Computed values

N2 Se1 Zn4 [Cmcm] was studied in r²SCAN, where its DOS within ~0.4 eV of EF equals 0.045 states/eV per atom. the V-Mn-Co compound V6MnCo [Cmmm] (-0.75% biaxial strain in the (010) plane) was studied in r²SCAN+rVV10, where its DOS within ~0.4 eV of EF equals 0.821 states/eV per atom, its E(ε) − E(0) equals 1.983 meV per atom and its mean in-plane stress σ∥ (positive = tensile) equals -3.513 GPa. the niobium oxide Nb4O5 [P4_2/nmc] (+2.4% biaxial strain in the (100) plane) was studied in MGGAC, where its DOS within ~0.4 eV of EF equals 0.315 states/eV per atom. the Ti-Pt-Ni-Al compound Ti4PtNiAl6 [Imm2] was studied in r²SCAN+rVV10, where its DOS within ~0.4 eV of EF equals 0.654 states/eV per atom. ordered Sn3.5Si0.5Pb3 [R3m] was studied in GGA-PBEsol, where its DOS within ~0.4 eV of EF equals 0.224 states/eV per atom. Fe1 Lu1 N1 O1 [P4/mmm] (spins up-down-up-down) was studied in r²SCAN, where its DOS within ~0.4 eV of EF equals 0.477 states/eV per atom, its highest spin magnetic moment among all atomic sites equals 3.413 μ_B and its energy referenced to the calculation started from parallel spins equals 138.6 meV per Fe atom. Within BEEF-vdW, trimanganese carbide [Pnma] is found to have a DOS within ~0.4 eV of EF of 1.168 states/eV per atom. Mn6 S4 Se1 Te1 [Cm] was studied in SOGGA (remark: not the ground state), where its DOS within ~0.4 eV of EF equals 0.426 states/eV per atom, its spin polarization P close to the Fermi level equals -59.94 % and its highest spin magnetic moment among all atomic sites equals 4.396 μ_B. the V-Au-Cu compound VAu6Cu [P4/mmm] was studied in GGA-PBEsol, where its DOS within ~0.4 eV of EF equals 0.726 states/eV per atom and its highest spin magnetic moment among all atomic sites equals 2.280 μ_B. Within mBEEF, the Cr-Pd-Au compound CrPd9Au2 [I4/mmm] (I4/mmm order with 67% unlike pairs) (remark: doubtful) is found to have a DOS within ~0.4 eV of EF of 1.156 states/eV per atom and a highest spin magnetic moment among all atomic sites of 3.522 μ_B. Within GAM, β-NbPt3 is found to have a DOS within ~0.4 eV of EF of 0.528 states/eV per atom. S6 Se2 V1 W3 [P3m1] was studied in rVV10, where its DOS within ~0.4 eV of EF equals 0.143 states/eV per atom, its spin polarization P close to the Fermi level equals -27.67 % and its highest spin magnetic moment among all atomic sites equals 0.716 μ_B. the barium tantalum chromium oxide Ba3Ta2CrO9 [P-3m1] (+2% uniaxial strain along [0001]) was studied in vdW-DF-cx, where its DOS within ~0.4 eV of EF equals 0.159 states/eV per atom, its spin polarization P close to the Fermi level equals -59.33 % and its highest spin magnetic moment among all atomic sites equals 2.259 μ_B. the platinum nickel silicide PtNi3Si4 [Cmc2_1] (+1.5% shear strain between [100] and [010]) was studied in GGA-PBEsol, where its DOS within ~0.4 eV of EF equals 0.285 states/eV per atom, its E(ε) − E(0) equals 0.978 meV per atom and its shear stress τ equals 1.668 GPa. the Sc-Cr-Ni compound Sc2CrNi9 [P4/mmm] was studied in r²SCAN, where its DOS within ~0.4 eV of EF equals 0.816 states/eV per atom, its spin polarization P close to the Fermi level equals 50.50 % and its highest spin magnetic moment among all atomic sites equals 2.169 μ_B. Within AM05, Cr3 Ga4 Mn4 Mo4 W1 [P-43m] (on the lattice of Mo4Cr3WMn4Al4) is found to have a DOS within ~0.4 eV of EF of 0.857 states/eV per atom, a spin polarization P close to the Fermi level of -40.05 % and a highest spin magnetic moment among all atomic sites of 1.282 μ_B.